Computed values

At the DFT-r2SCAN level, an O atom (neighbours Ga at 1.80 Å (which has 2 O), Ga at 1.86 Å (4 O), Zn at 2.04 Å (4 O); 3.03 Å from the defect) at an O vacancy holding one H (charge 0; as H on metal; the missing O was bonded to 2 Ga and 1 Zn; nearest metals Ga at 2.1 Å, Ga at 2.5 Å, Zn at 2.7 Å, Ga at 3.4 Å and In at 3.4 Å) in InGaZnO4 (amorphous, low density, 5.24 g/cm³) (remark: not checked against measurements; a learned potential made the glass; this form is never the stable one in HSE06) shows a one-third of the trace of the ¹⁷O hyperfine tensor of -54.2 MHz, a ¹⁷O hyperfine coupling Axx (smallest-magnitude principal value) of -37.4 MHz, a principal ¹⁷O hyperfine coupling constant of intermediate magnitude of -37.9 MHz and an oxygen-17 principal hyperfine parameter A of largest magnitude of -87.4 MHz.